formula, space group, system, experiment, method, result
cobalt platinum silicide (CoPtSi₂), Pmc2₁, -, -, PBEsol, cell parameter a 3.369 Å; lattice parameter b 5.891 Å; c-axis lattice parameter 5.264 Å; crystal density 9.859 g/cm³; average nearest-neighbor distance 2.291 Å; shortest Co–neighbor distance in the first coordination shell 2.258 Å
hafnium titanium nitride (HfTi₂N₃), P3̄m1, -, -, PBEsol, cell parameter a 3.059 Å; c-axis lattice parameter 7.423 Å; crystal density 8.733 g/cm³; average nearest-neighbor distance 2.143 Å; shortest N–neighbor distance in the first coordination shell 2.118 Å; longest N–neighbour distance in the first coordination sphere 2.199 Å
Sn3C2Ge, I-4m2, -0.75% uniaxial strain along [110], -, PBE, cell parameter a 3.830 Å; c-axis lattice parameter 16.50 Å; crystal density 6.210 g/cm³; average nearest-neighbor distance 2.313 Å; shortest Sn–neighbor distance in the first coordination shell 2.253 Å; longest Sn–neighbour distance in the first coordination sphere 2.570 Å
LiAgNiF4, P4122, -, -, PBE+U, cell parameter a 6.412 Å; c-axis lattice parameter 8.989 Å
Cd2ZnS2Se, Imm2, -, -, PBE, cell parameter a 4.112 Å; lattice parameter b 4.146 Å; c-axis lattice parameter 17.73 Å; crystal density 4.762 g/cm³; average nearest-neighbor distance 2.498 Å
CoAuIn2, Cmmm, -, -, PBE, cell parameter a 5.537 Å; lattice parameter b 9.618 Å; c-axis lattice parameter 9.276 Å; crystal density 9.792 g/cm³; average nearest-neighbor distance 2.766 Å; shortest Au–neighbor distance in the first coordination shell 2.769 Å
Co-Ni-Al compound CoNiAl₂, P4/mmm, at 16 GPa, -, LDA, cell parameter a 2.735 Å; c-axis lattice parameter 5.557 Å; crystal density 6.856 g/cm³; average nearest-neighbor distance 2.376 Å; shortest Ni–neighbor distance in the first coordination shell 2.391 Å; longest Ni–neighbour distance in the first coordination sphere 2.391 Å
Zn₂SSe, P3m1, -2.4% biaxial strain in the (0001) plane, -, PBEsol, cell parameter a 3.789 Å; c-axis lattice parameter 19.38 Å; crystal density 5.000 g/cm³; average nearest-neighbor distance 2.329 Å; shortest Se–neighbor distance in the first coordination shell 2.384 Å; longest Se–neighbour distance in the first coordination sphere 2.435 Å
SnGe13, Cm, -, -, PBE, cell parameter a 17.94 Å; lattice parameter b 4.129 Å; c-axis lattice parameter 10.09 Å; crystal density 5.091 g/cm³; average nearest-neighbor distance 2.506 Å; angle between the a and c axes of the conventional cell 111.9 degrees
zirconium hafnium oxide (Zr₂HfO₆), P3̄m1, -, -, PBE, cell parameter a 3.608 Å; c-axis lattice parameter 8.839 Å; crystal density 7.613 g/cm³; average nearest-neighbor distance 2.202 Å
Cu₂ZnGeTe₄, I4̄2m, -, "a = 5.999 Å (reported as stannite, Cu/Zn disorder likely, X-ray diffraction), density 6.067 g/cm³ (stannite, 300 K, X-ray)", LDA, cell parameter a 5.914 Å; c-axis lattice parameter 11.72 Å; crystal density 6.285 g/cm³; average nearest-neighbor distance 2.525 Å; shortest Cu–neighbor distance in the first coordination shell 2.495 Å; longest Cu–neighbour distance in the first coordination sphere 2.495 Å
zinc vanadium fluoride (ZnVF₅), C2/c, -, -, PBE+U, cell parameter a 8.685 Å; lattice parameter b 6.253 Å; c-axis lattice parameter 7.670 Å; angle between the a and c axes of the conventional cell 116.8 degrees
lanthanum praseodymium chloride (LaPrCl₆), P6̄, +1.6% biaxial strain in the (0001) plane, -, PBEsol, cell parameter a 7.524 Å; c-axis lattice parameter 4.194 Å; crystal density 3.978 g/cm³; average nearest-neighbor distance 2.876 Å; shortest Pr–neighbor distance in the first coordination shell 2.861 Å; longest Pr–neighbour distance in the first coordination sphere 2.955 Å
barium strontium platinum oxide (BaSrPt₂O₆), P6̄m2, at 2.5 GPa, -, r2SCAN, cell parameter a 5.508 Å; c-axis lattice parameter 5.475 Å; crystal density 8.210 g/cm³; average nearest-neighbor distance 2.177 Å; shortest Sr–neighbor distance in the first coordination shell 2.755 Å; longest Sr–neighbour distance in the first coordination sphere 2.755 Å
hafnium zirconium niobium nitride (HfZrNbN₃), Imm2, -, -, PBE, cell parameter a 3.196 Å; lattice parameter b 4.503 Å; c-axis lattice parameter 9.650 Å; crystal density 9.677 g/cm³; average nearest-neighbor distance 2.235 Å; shortest Zr–neighbor distance in the first coordination shell 2.256 Å
WSnS4, Imma, +1% uniaxial strain along [010], -, r2SCAN, cell parameter a 6.768 Å; lattice parameter b 7.685 Å; c-axis lattice parameter 10.62 Å; crystal density 5.178 g/cm³; average nearest-neighbor distance 2.435 Å; shortest Sn–neighbor distance in the first coordination shell 2.620 Å
Cs2Ba3Sr3, R3m, -2% uniaxial strain along [0001], -, PBE, cell parameter a 7.248 Å; c-axis lattice parameter 34.77 Å; crystal density 2.962 g/cm³; average nearest-neighbor distance 4.328 Å; shortest Cs–neighbor distance in the first coordination shell 4.313 Å; longest Cs–neighbour distance in the first coordination sphere 4.442 Å
Nb-Mo-Ni compound NbMoNi₆, P6̄m2, at 2.5 GPa, -, PBEsol, cell parameter a 5.023 Å; c-axis lattice parameter 4.226 Å; crystal density 9.728 g/cm³; average nearest-neighbor distance 2.487 Å; avg. NN distance at the Ni site (12 neighbors) 2.535 Å
GaAl₂PAs₂, P3m1, -, -, PBE, cell parameter a 4.002 Å; c-axis lattice parameter 9.801 Å; crystal density 3.719 g/cm³; average nearest-neighbor distance 2.429 Å; shortest As–neighbor distance in the first coordination shell 2.460 Å; longest As–neighbour distance in the first coordination sphere 2.488 Å
CuAu-ordered AlInAs₂, -, -, -, PBEsol, cell parameter a 4.158 Å; c-axis lattice parameter 5.874 Å; crystal density 4.769 g/cm³; average nearest-neighbor distance 2.512 Å; shortest As–neighbor distance in the first coordination shell 2.477 Å; longest As–neighbour distance in the first coordination sphere 2.617 Å
GeCSi₆, Pm, -, -, PBE, cell parameter a 6.101 Å; lattice parameter b 3.663 Å; c-axis lattice parameter 6.443 Å; crystal density 2.920 g/cm³; average nearest-neighbor distance 2.164 Å; angle between the a and c axes of the conventional cell 90.45 degrees
tungsten molybdenum selenide (W₃MoSe₈), P6̄m2, -, -, rVV10, cell parameter a 3.353 Å; c-axis lattice parameter 26.34 Å; crystal density 8.285 g/cm³; average nearest-neighbor distance 2.572 Å
Mg3Zn3Al4N8, C2, +3% uniaxial strain along [010], -, r2SCAN, cell parameter a 10.62 Å; lattice parameter b 6.984 Å; c-axis lattice parameter 5.437 Å; crystal density 4.028 g/cm³; average nearest-neighbor distance 1.952 Å; shortest Mg–neighbor distance in the first coordination shell 2.095 Å
CoNiGe2, Pmc21, -0.75% biaxial strain in the (100) plane, -, PBE, cell parameter a 3.456 Å; lattice parameter b 5.905 Å; c-axis lattice parameter 5.273 Å; crystal density 8.115 g/cm³; average nearest-neighbor distance 2.342 Å; shortest Co–neighbor distance in the first coordination shell 2.337 Å